{"formula": "rhombohedral Cd4ZnSeTe4", "sg": "R3m, no. 160", "xc": "Stillinger-Weber (force field)", "volume [Å³ per atom]": 31.5}
{"formula": "tetragonal HgZnTe2", "sg": "I-42d, no. 122", "case": "under 3 GPa pressure", "xc": "Stillinger-Weber (force field)", "volume [Å³ per atom]": 29.2}